First-principles data

According to DFT (LDA), a 2D slab of ordered Hf$_{0.5}$Zr$_{0.5}$SnTe$_{4}$ has a vacuum work function of 5.40 eV.